Calculated properties

Q: What does rev-vdW-DF2//r²SCAN+rVV10 give for the etch step (*N)2Si(OH)2 + H2O(g) → (*N)Si(OH)3 + *NH (H2O breaking the Si-N back bond; once the site has reacted with 1 H2O; the site also has a dative bond to *NH2) on β-Si3N4(0001) with surface group densities of 6.0 nm⁻² for OH and 6.0 nm⁻² for NH (1.50 nm² slab model) (remark: not checked against measurements; other bonds change too; the surface is metastable, as it has a lower form)?
A: The reaction energy from separated reactants to product at the most favorable site found is -1.73 eV.

Q: What does RPBE//rev-vdW-DF2 give for the reaction Al(acac)I2* → AlI2* + acac* on Al/Cu-terminated θ-CuAl2(101) (acac: acetylacetonate) (remark: this method puts whole depositions too far uphill)?
A: The energy change of the surface reaction, each species adsorbed on its own is -0.49 eV.

Q: What does RPBE//rev-vdW-DF2 give for the reaction NiCl2* → NiCl* + Cl* on Ni/Si-terminated NiSi(010) (axes b < a < c) (remark: this method puts whole depositions too far uphill)?
A: The energy change of the surface reaction, each species adsorbed on its own is -0.51 eV.

Task: estimate the RPBE//r²SCAN+rVV10 result for the etch step (*Ge)(*GeF)GeF2 + F(g) → (*Ge)GeF3 + *GeF• (F• breaking the Ge-Ge chain bond; once the site has reacted with 1 F2) on F-terminated Ge(110) with one F per top-layer Ge atom (A = 1.36 nm² per surface cell) (remark: not checked against measurements).
Answer: energy change from the separated reactants to the product -2.78 eV and reaction energy from the separated reactants to the product, at the best site found -2.88 eV

Q: What does rev-vdW-DF2 give for the AlH(CH3)2* → Al(CH3)2* + H* elementary reaction on Al-terminated RuAl ((100) facet) with 2.5 ethylcyclopentadienyl groups per nm² preadsorbed (lateral cell area: 1.61 nm²) (remark: this method puts whole depositions too far uphill; the layer rearranges into a higher form than its reference, and a lower one may exist; an adsorbed state may be short-lived; the search may have missed a lower arrangement of the layer)?
A: The energy change of the surface reaction, each species adsorbed on its own is 0.92 eV.

Q: What does rev-vdW-DF2//r²SCAN+rVV10 give for the etch step (*C)3Si• + FNO(g) → (*C)3SiF + NO(g) (the dangling bond taking F from FNO) on SiC (4H polytype, (0001) surface, each top Si singly H-terminated) (0.98 nm² slab model) (remark: not checked against measurements; on the hexagonally stacked one of this polytype's two terraces)?
A: The ΔE_rxn with reactants and products at infinite separation is -3.34 eV and the desorption energy of the gas-phase product is 0.10 eV.

Task: estimate the HSE06-D3(BJ)//r²SCAN+rVV10 with a ωB97M-V cluster correction result for the reaction Si-H* + Pt(acac)2 → Si-Pt(acac)* + Hacac (ligand exchange on a hydrogen-ended surface) on Si(100)-(2×1):H (one H per dimer atom) (lateral cell size 1.18 nm²) (remark: not checked against measurements).
Answer: reaction energy with reactants and products at infinite separation -0.75 eV

Q: What does rev-vdW-DF2 give for the reaction HfCp2Cl2* + SiH3* → HfCp2Cl* + SiH3Cl* on Si-terminated HfSi(210) (axes b < c < a) (remark: this method puts whole depositions too far uphill)?
A: The energy change of the surface reaction, each species adsorbed on its own is 0.46 eV.

Task: estimate the optB88-vdW//rev-vdW-DF2 result for decomposition of Zr(C2H5)Br3* to ZrBr3* + C2H5* on D0₂₃-structured (I4/mmm) ZrAl3(110) with Al termination (remark: this method puts whole depositions too far uphill).
Answer: energy change of the surface reaction, each species adsorbed on its own 0.35 eV

Q: What does optB88-vdW//rev-vdW-DF2 give for the reaction Hf(CH3O)(MeCp)2(CH3)* → Hf(CH3O)(MeCp)(CH3)* + (MeCp)* on Hf/N-terminated HfN(100) (remark: this method puts whole depositions too far uphill)?
A: The energy change of the surface reaction, each species adsorbed on its own is -0.91 eV.

Task: estimate the optB88-vdW//rev-vdW-DF2 result for TiI2* dissociation to TiI* + I* on the Ti5Si3(0001) surface exposing both Si and Ti (remark: this method puts whole depositions too far uphill; the program warned about an electronic state).
Answer: energy change of the surface reaction, each species adsorbed on its own -0.50 eV

Q: What does RPBE//rev-vdW-DF2 give for CH2C(O)CHCC(a) → CHC(O)CHCC(a) + H(a) on the Rh(100) facet (remark: not checked against measurements)?
A: The energy change of the surface reaction, each species adsorbed on its own is 0.44 eV.

Q: What does RPBE//r²SCAN+rVV10 give for the etch step *TaOF + *F → TaOF2(g) (the Ta is an adatom, and takes F from the terrace) on Ta(110) with 7.3 F per nm² on its terrace (1.23 nm² cell) (remark: not checked against measurements)?
A: The energy change of the surface reaction up to the adsorbed products, without desorption is 0.18 eV.

Q: What does PBE0-D3(BJ) on r²SCAN+rVV10 geometries give for the reaction Si-O + H2 → Si-H + H-O of one molecule with one Si-O bond in BSG oxide with a 4:15 B-to-Si atomic ratio (simulation cell Si30B8O72) (avg. over 3 typical bond sites) (remark: the same calculation in r2SCAN+rVV10 missed its lab check on reaction energies; the glass is a bond-switching model)?
A: The reaction energy ΔE referenced to the isolated molecule and the bare glass, negative if favorable is 1.30 eV.

Task: estimate the rev-vdW-DF2 result for CHC(C)NH* dissociation to CHC(C)N* + H* on the CoSi2(110) surface exposing both Co and Si (remark: not checked against measurements).
Answer: energy change of the surface reaction, each species adsorbed on its own 0.10 eV

Q: What does rev-vdW-DF2 on r²SCAN+rVV10 geometries give for the reaction Zn-O + HF → Zn-F + H-O of one molecule with one Zn-O bond in glassy Zn2SiO4 (for a single typical 2.05 Å bond, target Zn 4-fold coordinated by O, leaving O attached to 1 Si and 2 Zn at 104° and 116° to the bond) (remark: the same calculation in r2SCAN+rVV10 missed its lab check on reaction energies; a learned potential made the glass; other bonds change too; the search is unsure in glasses with a metal)?
A: The reaction energy ΔE referenced to the isolated molecule and the bare glass, negative if favorable is 0.94 eV.